Simulation summary

## 15R-ZnS (No. 160), (11-20) surface, ZnS-terminated, with ZnS beneath
DFT-r2SCAN results
outer atoms move out from slab middle (S): 0.12 Å
outer atoms move out from slab middle (Zn): -0.43 Å

## bixbyite In2O3 (Ia-3), Hf on In's site, site 24d at 0.28 0 0.25
DFT-HSE06 results
remark: further charges may be stable
transition level above valence band (+1/0): 2.57 eV
transition level below conduction band (+1/0): 0.03 eV

## Ni2WC8N8(101) (No. 140), outermost layer C, subsurface C (out of CN), N (out of CN) and N
DFT-r2SCAN results
work function: 5.02 eV

## Ba3Zn6Si4TeO20 (C2/m), (100) surface, ending in 3 O over BaZn2Te, from the bulk band edges
DFT-HSE06 results
ionization potential: 7.56 eV

## Ga3O3(PO4) (R3m), O vacancy, site 9b at 0.23 0.77 0.2, in the growth that favours it most
r2SCAN with HSE06 band edges results
remark: further charges may be stable
formation energy with Fermi level in mid gap: 0.30 eV

## MgS (F-43m), interstitial H, in the growth that favours it most
r2SCAN with HSE06 band edges results
formation energy with Fermi level in mid gap: 2.06 eV

## Ba<sub>3</sub>Ta<sub>2.5</sub>Nb<sub>2.5</sub>O<sub>15</sub> (No. 127), substitutionally disordered alloy
DFT-r2SCAN results
volume: 13.8 Å³ per atom

## Ca<sub>3</sub>N<sub>2</sub> (No. 206), (111) surface, terminated by 3 Ca, with 3 Ca and 3 Ca beneath, from the bulk band edges
DFT-HSE06 results
electron affinity: 0.76 eV

## Tc<sub>3</sub>Se<sub>4</sub>I (No. 14), missing selenium atom (v<sub>Se</sub>), site 4e at 0.3 0.6 0.26
DFT-HSE06 results
transition level above valence band (+1/0): 0.33 eV
transition level below conduction band (+1/0): 1.12 eV

## diamond (C), (110) surface, terminated by half a plane of C, with C beneath
DFT-r2SCAN results
surface energy: 4.90 J/m²
experimental value: C (diamond, Fd-3m): surface energy = 5 J/m² (freshly cleaved, rounded value)

## CoNi<sub>3</sub>Si<sub>8</sub> (No. 221), (100) surface, terminated by half a plane of Ni, with 4 Si beneath
DFT-r2SCAN results
outer atoms move out from slab middle (Ni): -0.32 Å

## GaN, magnesium-sulfur pair (Mg<sub>Ga</sub>–S<sub>N</sub>)
DFT-r2SCAN results
lowest energy found relative to the nearest pair (charge 0, 3.23 Å apart): 0.06 eV
lowest energy found relative to the nearest pair (charge 0, 3.73 Å apart): 0.20 eV
lowest energy found relative to the nearest pair (charge 0, 3.74 Å apart): 0.23 eV
lowest energy found relative to the nearest pair (charge 0, 4.54 Å apart): 0.29 eV

## B2 SmTl, (100) surface, Sm-terminated, with Tl beneath
DFT-r2SCAN results
work function: 3.28 eV

## BaZrN2 (P4/nmm), Ho on Ba's site
r2SCAN with HSE06 band edges results
remark: 4f levels left out
transition level below conduction band (+1/0): 0.00 eV

## SrZnSbF (P4/nmm), (100) surface, ending in SrZnSbF over SrZnSbF, from the bulk band edges
DFT-r2SCAN results
ionization potential: 3.38 eV

## PtN<sub>2</sub>S<sub>2</sub> (No. 12), hydrogen interstitial (H<sub>i</sub>)
r2SCAN+rVV10 with HSE06 band edges results
unpaired electrons (charge +1): 0.00
unpaired electrons (charge 0): 1
unpaired electrons (charge -1): 0.00